zinc-blende InP in F-43m, vacancy of In, charge -1, spin 1, about C2v symmetry, nucleus: In with 4 P at 2.51 to 2.59 Å, 4.91 Å from the atom with the most spin, mean of 2 alike
functional: r2SCAN on HSE06 geometries
remark: a lower, rearranged state exists; the ground state is unsure
net spin within the atom's Voronoi cell: -0.001 electrons

reaction MoHCp(CO)* → MoCp(CO)* + H* on Mo(110)
functional: rev-vdW-DF2
remark: this method missed its lab check
activation energy (E<sub>a</sub>) relative to the adsorbed reactant state: 0.40 eV

amorphous HfO2 with 6.7 OH per nm², reaction O-H* + MoCl5 → O-MoCl4* + HCl at a full inhibitor layer of butanethiol (bound by BuSH + OH* → C4H9S* + H2O; 3.3 per nm²), 1.19 nm² cell
functional: optB88-vdW//r2SCAN+rVV10
remark: not checked against measurements; one patch of a glass that a learned potential made
net reaction energy with reactants and products at infinite separation: 0.25 eV

clean tungsten (110) surface, reaction Hf(MeCp)2Me(OMe) → Hf(MeCp)2(OMe)* + Me* (Hf(MeCp)2Me(OMe) = methoxo(methyl)bis(methylcyclopentadienyl)hafnium) at a full inhibitor layer of (dimethylamino)trimethylsilane (bound by SiMe3(NMe2) → SiC5H14N* + ½ H2; 2.0 per nm²), 1.48 nm² supercell
functional: r2SCAN+rVV10
remark: an unconfirmed saddle; the inhibitors move aside, over an unknown barrier
Bader charge of the reacting W atom at the transition state: 0.09 e
Bader charge of the reacting Hf atom at the transition state: 2.17 e
Bader charge of the reacting C atom at the transition state: -0.48 e

Cu(111)/W(110)/Cu(111) heterostructure (fcc/bcc/fcc, 7 atomic planes of W), stack listed bottom to top, 9:7:9 surface unit cells, maximum strain 1.7%, twist between close-packed rows of successive crystals 7° then 7°, leads twinned
functional: RPBE
remark: the same calculation in r2SCAN missed its lab check; an idealized interface
W<sub>ad</sub> of the W/upper Cu interface: 3.10 J/m2

BuOH adsorbed on hydroxylated α-Al2O3(0001), with 15.3 bridging OH per nm², molecular adsorbate, areal density 0.73 nm⁻²
functional: RPBE-D3//r2SCAN+rVV10
remark: not checked against measurements
electronic adsorption energy ΔE<sub>ads</sub>, exothermic negative: -0.90 eV

cubic SrTiO<sub>3</sub> in Pm-3m, #221, point defect Co<sub>i</sub>
functional: HSE
remark: a lower state may be missing; this method missed its lab check on levels
ZPL energy for electron capture by the +3 charge state: 1.88 eV
E<sub>rel</sub> (e⁻ capture at q = +3): 0.98 eV
mean energy of the phonons coupled to electron capture by a center of charge +3: 78 meV
lower-bound estimate of the Huang–Rhys parameter S for electron trapping in charge state +3: 12.5
configuration-coordinate crossing-point barrier for electron capture by the +3 charge state: 0.21 eV
vertical emission energy for radiative electron capture by the +3 state: 0.90 eV

3C-SiC in F-43m, #216, point defect Pt<sub>C</sub>, 1E20 defects/cc, defect charge +2, free-carrier scattering off
functional: PBEsol (partly with r2SCAN force constants) + T-matrix and Boltzmann transport
remark: the same calculation in r2SCAN missed its lab check on dopants that give free carriers; from a small supercell, whose images affect the defect strongly
mean phonon-defect scattering rate at 2 THz (mass perturbation only): 5.7 ns⁻¹
mean phonon-defect scattering rate at 3 THz (mass perturbation only): 96 ns⁻¹
mean phonon-defect scattering rate at 4 THz (mass perturbation only): 820 ns⁻¹
mean phonon-defect scattering rate at 6 THz (mass perturbation only): 110 ns⁻¹
mean phonon-defect scattering rate at 8 THz (mass perturbation only): 65 ns⁻¹
mean phonon-defect scattering rate at 12 THz (mass perturbation only): 95 ns⁻¹

low-density a-InGaZnO<sub>4</sub> (ρ = 5.53 g/cm³), Zn atom (bonded to 4 O; 3.98 Å from the defect) at an O vacancy holding one H (charge +1; as H on metal; the missing O was bonded to 3 Ga and 1 Zn; nearest metals Ga at 2.1 Å, Zn at 2.2 Å, Ga at 2.4 Å, Ga at 2.5 Å and Ga at 3.1 Å)
functional: HSE06 on r2SCAN geometries
remark: such values missed their lab check; a learned potential made the glass; the structure isn't a minimum in HSE06
electric quadrupole interaction constant C_Q(⁶⁷Zn): -28.3 MHz

bare α-quartz SiO2(0001), closed by siloxane bridges, gain peak (mostly the umbrella of CH3 bonded to C) in the infrared difference spectrum (after less before, reacting groups only, field normal to the surface, 20 cm-1 line width) of the step Hf(NEtMe)4 → Hf(NEtMe)3* + NEtMe*, 1.4 nm² cell
functional: r2SCAN+rVV10
remark: such values missed their lab check in r2SCAN+rVV10; the product may have lower forms
harmonic frequency: 1380 cm⁻¹

gaseous TiBr2, name: titanium dibromide
functional: ωB97M-V//ωB97X-D3(BJ)
remark: not checked against measurements
adiabatic ionization potential: 8.11 eV
vertical EA: 1.45 eV

RuO<sub>4</sub>* dissociation to RuO<sub>3</sub>* + O* at the (10-15) surface of ruthenium
functional: rev-vdW-DF2
remark: this method missed its lab check; it probably has a faster way to split
activation energy (E<sub>a</sub>) relative to the adsorbed reactant state: 0.10 eV
E<sub>TS</sub> relative to the gas-phase reactant: -6.46 eV